Calculated properties

Q: What does rev-vdW-DF2 give for an ordered monolayer of the carboxylic acid C3H6O2 (R-COOH → RCOO* + H*, R = ethyl, H* on a surface anion) on bare monoclinic HfO2(001) (2.53 molecules per nm², 2 per cell) (remark: this kind of calculation missed its lab check; includes a rearrangement of the surface)?
A: The SAM thickness (uncoated surface's top atom to molecules' top atom, H atoms excluded) is 3.1 Å.

Task: estimate the rev-vdW-DF2 result for an ordered monolayer of the carboxylic acid C9H18O2 (R-COOH → RCOO* + H*, R = octyl, H* on a surface anion) on clean α-Al2O3(0001) surface (2.56 molecules per nm², 1 per cell) (remark: this kind of calculation missed its lab check).
Answer: SAM thickness (uncoated surface's top atom to molecules' top atom, H atoms excluded) 7.4 Å

Task: estimate the rev-vdW-DF2 result for an ordered monolayer of the amine C8H19N (R-NH2 → RNH2*, R = octyl) on unmodified copper (100) (5.26 molecules per nm², 2 per cell) (remark: this kind of calculation missed its lab check).
Answer: SAM thickness (uncoated surface's top atom to molecules' top atom, H atoms excluded) 11.7 Å

Task: estimate the rev-vdW-DF2 result for an ordered monolayer of the thiol C11H24OS (R-SH → RS* + ½ H2, R = 11-hydroxyundecyl) on unfunctionalized TiN(100) (4.48 molecules per nm², 2 per cell) (remark: this kind of calculation missed its lab check).
Answer: SAM thickness (uncoated surface's top atom to molecules' top atom, H atoms excluded) 13.7 Å

Task: estimate the rev-vdW-DF2 result for an ordered monolayer of the phosphonic acid C18H39O3P (R-PO(OH)2 → RPO3* + H2, R = octadecyl) on bare Mo(110) (3.58 molecules per nm², 1 per cell) (remark: this kind of calculation missed its lab check).
Answer: SAM thickness (uncoated surface's top atom to molecules' top atom, H atoms excluded) 17.6 Å

Task: estimate the rev-vdW-DF2 result for an ordered monolayer of the sulfonic acid C12H26O3S (R-SO3H → RSO3* + ½ H2, R = dodecyl) on unmodified ruthenium (0001) (3.97 molecules per nm², 1 per cell) (remark: this kind of calculation missed its lab check).
Answer: SAM thickness (uncoated surface's top atom to molecules' top atom, H atoms excluded) 13.8 Å